Calculated properties

When Y$_{12}$Cu$_6$In [Im-3] is calculated with r²SCAN, the CIELAB lightness is 78, the color coordinate a* is 1, the b* is 2 and the C* (CIELAB color) is 2.
We ran r²SCAN on Cu3Ag2In8 [Cmmm] and found that its imaginary dielectric function ε$_2$ (interband only) at 0.5 eV is 116, its imaginary dielectric function ε$_2$ (interband only) at 0.75 eV is 46, its imaginary dielectric function ε$_2$ (interband only) at 1 eV is 41, its imaginary dielectric function ε$_2$ (interband only) at 1.25 eV is 45, its imaginary dielectric function ε$_2$ (interband only) at 1.5 eV is 38 and its imaginary dielectric function ε$_2$ (interband only) at 2 eV is 22.
When Hf3NiIr2GaAl2 [Amm2] is calculated with r²SCAN, the R(450 nm) is 50 %, the R(550 nm) is 47 %, the R(633 nm) is 54 % and the R(650 nm) is 55 %.
When Ca$_3$Al$_2$Ge$_3$O$_{12}$ [Ia-3d] is calculated with r²SCAN, the K/G is 1.65, the longitudinal speed of sound is 8.01 km s⁻¹, the transverse sound velocity is 4.64 km s⁻¹, the average elastic wave velocity v$_m$ is 5.15 km s⁻¹, the Debye temperature T$_D$ is 687 K and the minimum lattice thermal conductivity is 1.9 W/mK.
When Fe2SbS3 [Pm] is calculated with r²SCAN, the NN Fe–S separation is 2.22 Å and the NN Sb–S separation is 2.50 Å.
We ran r²SCAN on Nb$_3$GeC [Cmcm] and found that its R(450 nm) is 50 %, its R(550 nm) is 54 %, its R(633 nm) is 56 % and its R(650 nm) is 57 %.
We ran r²SCAN on KTl(SeH)$_2$ [I4/m] and found that its in-plane (ab) electron effective mass is 0.29 m0 and its electron m* (∥ c) is 0.27 m0.
When Cu$_3$Mn$_4$ThO$_{12}$ [Im-3] is calculated with r2SCAN+U, the imaginary dielectric function ε$_2$ (interband only) at 0.5 eV is 5.6, the imaginary dielectric function ε$_2$ (interband only) at 0.75 eV is 4.3, the imaginary dielectric function ε$_2$ (interband only) at 1 eV is 4.7, the imaginary dielectric function ε$_2$ (interband only) at 1.25 eV is 2.8, the imaginary dielectric function ε$_2$ (interband only) at 1.5 eV is 3.0 and the imaginary dielectric function ε$_2$ (interband only) at 2 eV is 2.8.